DFT results

Crystal & Space group & System & Theory & Remark & CBM depth below vacuum [eV] & experimental value \\
\hline
ordered Cd$_{0.5}$Zn$_{0.5}$Se$_{0.5}$Te$_{0.5}$ (11$\bar{2}$0) & R3m & thickness t = 6.4 Å & optB88-vdW & - & 4.1 & - \\
FeAsCl (010) & Pmn2$_{1}$ & thickness t = 11.4 Å & DFT (PBE) & doubtful & 4.7 & - \\
cubic diamond (C) & - & (111) surface, 16.4 Å slab, dangling bonds saturated with H & r2SCAN meta-GGA & - & 0.5 & - \\
ordered CdS$_{0.5}$Se$_{0.5}$ (010) & Pmc2$_{1}$ & thickness t = 7.3 Å & DFT (PBEsol) & - & 4.3 & - \\
wurtzite CdSe (10$\bar{1}$0) & P6$_{3}$mc & thickness t = 7.6 Å & WC & - & 4.4 & CdSe (P63mc): electron affinity = 4.95 eV (approximate value) \\
BiSb3Se3Te3 & Cm & sheet, 1 layer & PBEsol+D3(BJ) & doubtful & 4.7 & - \\
ordered In$_{0.5}$Al$_{0.5}$BSb$_{2}$ (010) & Cm & thickness t = 10.1 Å & r2SCAN meta-GGA & - & 4.4 & - \\
TiO2 & Pnma & (001) surface, 18.0 Å film & DFT (PBEsol) & - & 4.0 & TiO2 (phase not stated): electron affinity = 4.1 eV (from conduction band minimum versus vacuum) \\
wurtzite AlSb (11$\bar{2}$0) & P6$_{3}$mc & thickness t = 13.1 Å & r2SCAN meta-GGA & - & 3.8 & AlSb (cubic, F-43m): electron affinity = 3.6 eV \\
CuLiS (101) & P4$_{2}$/mmc & thickness t = 9.5 Å & r2SCAN meta-GGA & - & 2.3 & - \\
Al$_{2}$SiO$_{5}$ (001) & Cmcm & thickness t = 4.5 Å & DFT (PBE) & - & 2.4 & - \\
Janus SnSSe & P3m1 & sheet, 4 layers & DFT-LDA & doubtful & 5.3 & - \\
InGaAl2Sb4 & Cm & (010) surface, 4.4 Å film & DFT (PBEsol) & - & 3.8 & - \\
GeSi3O8 & Immm & (010) surface, 9.0 Å film & HSE06@PBE & - & 4.1 & - \\
ordered Ga$_{0.5}$Al$_{0.5}$N (11$\bar{2}$0) & P3m1 & thickness t = 6.3 Å & DFT (PBEsol) & - & 3.6 & - \\
Al5InP6 & Cm & (010) surface, 17.6 Å film & DFT (PBEsol) & - & 4.6 & - \\
3R-WS$_{2}$ & R3m & sheet, layer count 4 & DFT (PBE) & doubtful & 3.9 & - \\
SiP & C2/m & sheet, layer count 2 & DFT-LDA & - & 4.3 & - \\
Lu$_{2}$O$_{3}$ (0001) & P$\bar{3}$m1 & thickness t = 11.3 Å & HSE06@PBE & - & 2.2 & Lu2O3 (Ia-3): electron affinity = 2 eV \\
Al$_{4}$BSb$_{5}$ (100) & Imm2 & thickness t = 8.4 Å & DFT (PBE) & - & 4.3 & - \\
ferroelectric NbLiO$_{3}$ (11$\bar{2}$0) & R3c & thickness t = 7.8 Å & vdW-DF2 & - & 4.5 & NbLiO3 (R3c): electron affinity = 1.5 eV \\
scheelite-type ReAgO$_{4}$ (001) & - & thickness t = 11.3 Å & DFT (PBEsol) & - & 5.1 & - \\
PbF$_{4}$ & I4/mmm & sheet, layer count 3 & PBE+D3(BJ) & - & 8.4 & - \\
ThOSe (100) & P4/nmm & thickness t = 4.0 Å & r²SCAN+rVV10 & - & 3.1 & - \\